Computed values

Crystal; Space group; System; Functional; Remark; Result
rhombohedral ZnInGaO4; R3m; Sc incorporated on the In sublattice, ordered structure, neutral defects, concentration 1 × 10²⁰ cm⁻³, directionally averaged; PBEsol (partly with r²SCAN force constants) + T-matrix and Boltzmann transport; "the same calculation in r2SCAN missed its lab check; the real, disordered material conducts heat much less well"; "κ_L (300 K, boundary MFP 20 nm) 5.25 W/(m·K); κ_L (300 K, boundary MFP 100 nm) 9.25 W/(m·K); κ_L (300 K, boundary MFP 1000 nm) 15.6 W/(m·K)"
wurtzite BeO; -; N incorporated on the O sublattice, uncharged defect with 1 unpaired spin, mean over directions; HSE06 (partly with r²SCAN force constants) + T-matrix and Boltzmann transport; "the same calculation in r2SCAN missed its lab check; leaves out scattering by the defect's spin or reorientation"; "lattice thermal conductivity at 300 K for a defect concentration of 1 × 10¹⁷ cm⁻³ 382 W/(m·K); κ_lat(300 K) at a defect concentration of 1×10¹⁸ cm⁻³ 378 W/(m·K); k_L (300 K, defect conc. 1e19 cm⁻³) 349 W/(m·K); phonon thermal conductivity at 300 K and a defect density of 1 × 10²⁰ cm⁻³ 222 W/(m·K); phonon thermal conductivity at 300 K and a defect density of 1 × 10²¹ cm⁻³ 76.3 W/(m·K)"